Simulation summary

We ran HSE06 on Pt₃W (I4/mmm, no. 139) (5 GPa) and found that its DOS near EF (about ±0.2 eV) is 0.497 states/eV per atom and its avg. Fermi velocity vF is 5.599 10⁵ m/s.

When Ba2CaSnSeS3 (Pm) is calculated with WC (remark: doubtful: it includes the strain energy of another functional's geometry), the ΔE_mix vs. P2/m Ba₂CaSnSe₄ and P2/m Ba₂CaSnS₄ is 7.376 meV/atom.